Calculated properties

With r2SCAN+rVV10, we obtain for the reaction Al-O + H2O → Al-OH + H-O of one molecule with one Al-O bond in a-LaAlO$_3$ (at one 1.71 Å bond picked for a low transition state, with the attacked Al bonded to 4 O, and the leaving O to 1 Al and 2 La at angles of 128° and 130° to the bond, before the molecule comes) (remark: a learned potential made the glass) a q$_{Bader}$(attacked Al) of 2.46 e and a q$_{Bader}$(leaving O) of -1.54 e.
With r2SCAN+rVV10, we obtain for HBr on rutile GeO$_2$(110) with a fluorinated surface of 5.6 terminal and 5.6 bridging F per nm² (coverage 0.93 per nm², intact) a Bader charge on the adsorbate (net, positive for electron loss) of 0.04 e and a vacuum level shift upon adsorption of 0.09 eV.
Calculations on molybdenum replacing aluminum in corundum (Al$_2$O$_3$) (net spin 0 μB at charge -3 and 1 μB at charge -4, in a metastable form at charge -3) with HISS (remark: a lower electronic state was found; an unsure charge correction; such barriers missed their lab check, and real ones can be far lower) yield a classical electron capture barrier at charge -3 from the configuration coordinate diagram of 0.32 eV and a Marcus barrier height for electron trapping at the defect with charge -3 of 0.32 eV.
With LAK on r2SCAN geometries, we obtain for an H atom (neighbours Zn at 1.63 Å (which has 3 O), Zn at 1.71 Å (3 O); nearest O at 2.49 and 2.79 Å) at an O vacancy holding one H (charge 0; as H on metal; the missing O was bonded to 5 Zn; nearest metals Zn at 2.0 Å, Zn at 2.2 Å, Zn at 2.2 Å, Zn at 2.4 Å and Zn at 2.5 Å) in amorphous Ga-Zn oxide (Ga:Zn = 1:5) (remark: not checked against measurements; a learned potential made the glass; it may ionize in a larger cell; this form is never the stable one in HSE06) a ¹H isotropic hyperfine coupling constant of 47.4 MHz, a ¹H hyperfine coupling tensor principal component (smallest in magnitude) of 44.5 MHz, a principal hyperfine parameter A$_{ii}$ of ¹H (second largest in magnitude) of 44.7 MHz and a ¹H A-tensor principal value (largest by absolute value) of 52.9 MHz.
With DD-RSH-CAM, we obtain for gallium replacing magnesium in Mg$_3$CdTe$_4$ [P$\bar{4}$3m, cubic] (an ordered alloy) (remark: a charge may not be stable; this method missed its lab check on levels) a photoluminescence linewidth at 300 K for recombination of a valence-band hole with the defect in charge state 0 of 0.39 eV.
With r²SCAN, we obtain for Y on B's site in cubic BAs [F-43m] (charge +2, Y relaxed off the site) (remark: rough, as its electronic state depends on the k-points; sensitive to a small gap between the defect's levels) a stretching constant k(Y–As) for the nearest As among atoms neighboring Y or its starting site of 13.8 eV/Å², an Y–As stretching force constant for the 2nd to 3rd nearest As atoms among the neighbors of Y and of its initial site of 12.3 eV/Å², a k$_{stretch}$(Y–B) for the 2 nearest B neighbouring Y or its starting site of 2.8 eV/Å² and an Y–As bond-stretching force constant (4th closest As atom among the neighbours of Y and of its original site) of 4.1 eV/Å².
Calculations on As on Zr's site in monoclinic ZrO2 [P21/c] (net spin 1 μB at charge 0 and 0 μB at charge -1) with HSE (remark: one charge is never the lowest (negative U)) yield an acceptor ionization energy (0/-) of 1.82 eV and a (0/-) defect level below the bottom of the conduction band of 3.47 eV.
With G0W0@ωB97X-D3(BJ)//ωB97X-D3(BJ), we obtain for gaseous FeF2(CO)2 (name: dicarbonyldifluoroiron) (remark: not checked against measurements) a binding energy of occupied level 19, counted from the highest, with levels of like energy grouped of 34.2 eV and a binding energy of occupied level 20, counted from the highest, with levels of like energy grouped of 37.2 eV.